Calculated properties

crystal; case; theory; remark; intrinsic-atomic-orbital (IAO) charge of O (ground state) [e]
HfO2 on Ga-terminated GaAs(001); "O atom (bonded to 3 Hf at 1.99 to 2.25 Å; 1.5 Å into the amorphous HfO2 from the interface) in a stack"; DFT-HSE06; one small model of the interface; -0.77
a-HfO2 on a-Al2O3; "O atom (bonded to 1 Al at 1.75 Å and 2 Hf at 2.08 to 2.13 Å; 2.1 Å from the defect's centre; 0.6 Å into the amorphous Al2O3 from the interface) at an O vacancy (charge +2; 1.9 Å into the amorphous Al2O3 from the interface) in a stack"; DFT-HSE06; "one small model of the interface; includes a wider rearrangement of the stack"; -0.81
Al-doped HfO2/SiO2 gate stack on Si(001); "O atom (bonded to 1 Si at 1.60 Å and 1 Hf at 1.99 Å with an angle of 129°; 2.4 Å into the amorphous SiO2 from the SiO2/HfO2 interface nearest the channel's upper face) in a stack"; DFT-HSE06; one small model of the interface; -0.87
Al2SiO5/GaN(0001); "O atom (bonded to 4 Al at 1.89 to 2.01 Å; 4.7 Å into the amorphous Al2SiO5 from the interface at the N face (000-1) of GaN) in a stack"; DFT-HSE06; one small model of the interface; -0.87
nitrided SiO2 on the 4H-SiC{0001} faces; "O atom (bonded to 3 Si at 1.82 to 1.86 Å; 4.2 Å from the defect's centre; 1.0 Å into the amorphous SiO2 from the interface at the Si face (0001) of 4H-SiC) at an O vacancy (charge +2; 3.0 Å into the amorphous SiO2 from the interface at the Si face (0001) of 4H-SiC) in a stack"; DFT-HSE06; one small model of the interface; -0.81
structural model 2 of GeO2 on (001)-oriented Ge; "O atom (bonded to 2 Ge at 1.74 Å with an angle of 118°; 4.6 Å into the amorphous GeO2 from the interface) in a stack"; DFT-HSE06; one small model of the interface; -0.83
a-HfO2 on a-SiO2; "O atom (bonded to 3 Hf at 1.92 to 2.13 Å; 3.9 Å from the defect's centre; 3.2 Å into the amorphous HfO2 from the interface) at an O vacancy (charge +2; 5.5 Å into the amorphous HfO2 from the interface) in a stack"; DFT-HSE06; one small model of the interface; -0.65
SiO2/Si(111) interface; "O atom (bonded to 2 Si at 1.60 to 1.61 Å with an angle of 149°; 5.5 Å into the amorphous SiO2 from the interface) in a stack"; DFT-HSE06; one small model of the interface; -0.93
a-Al2O3 on a-InGaZn4O7; "O atom (bonded to 2 Al at 1.75 to 1.78 Å and 1 Zn at 1.97 Å; 0.2 Å into the amorphous InGaZn4O7 from the interface) in a stack"; DFT-HSE06; one small model of the interface; -1.02
SiO2/GaN(1-100); "O atom (bonded to 2 Si at 1.59 to 1.60 Å with an angle of 148°; 5.6 Å into the amorphous SiO2 from the interface) in a stack"; DFT-HSE06; one small model of the interface; -0.92
a-ZrO2 on a-SiO2; "O atom (bonded to 3 Zr at 2.04 to 2.10 Å; 6.1 Å into the amorphous ZrO2 from the interface) in a stack"; DFT-HSE06; one small model of the interface; -0.78
amorphous ZrO2 on amorphous Al2O3; "O atom (bonded to 2 Al at 1.86 to 1.92 Å and 2 Zr at 2.16 to 2.25 Å; 0.2 Å into the amorphous ZrO2 from the interface) in a stack"; DFT-HSE06; one small model of the interface; -0.84
a-HfO2 on a-InGaZn4O7; "O atom (bonded to 1 Ga at 1.81 Å and 3 Zn at 2.02 to 2.07 Å; 6.9 Å into the amorphous InGaZn4O7 from the interface) in a stack"; DFT-HSE06; one small model of the interface; -1.14
amorphous Al2O3 on amorphous InGa3Zn2O8; "O atom (bonded to 2 Ga at 1.85 to 1.89 Å and 1 Zn at 2.07 Å; 1.0 Å into the amorphous InGa3Zn2O8 from the interface) in a stack"; DFT-HSE06; one small model of the interface; -0.92
Al2O3/As-terminated In0.5Ga0.5As(001); "O atom (bonded to 4 Al at 1.81 to 2.01 Å; 5.8 Å into the amorphous Al2O3 from the interface) in a stack"; DFT-HSE06; "one small model of the interface; the alloy is an ordered stand-in"; -0.86
HfO2/SiO2/Si0.75Ge0.25(001) (channel strained to Si); "O atom (bonded to 3 Hf at 1.95 to 2.23 Å; 0.1 Å into the amorphous SiO2 from the SiO2/HfO2 interface nearest the channel's lower face) in a stack"; DFT-HSE06; "one small model of the interface; the alloy is an ordered stand-in"; -0.72